Ga on N's site in wurtzite GaN (P63mc) (charge -1, spin 1/2, about Cs symmetry, nucleus: Ga with 4 Ga at 2.20 to 2.26 Å, part of the defect and with the most spin) was studied in r²SCAN on HSE06 geometries (remark: the isotropic part lacks core polarization; in a test radical the isotropic part was over 25% off the all-electron value), where its A<sub>iso</sub>(⁶⁹Ga) equals -63.1 MHz and its dipolar hyperfine coupling T(⁶⁹Ga) (A∥ = A<sub>iso</sub> + 2T) equals 138 MHz.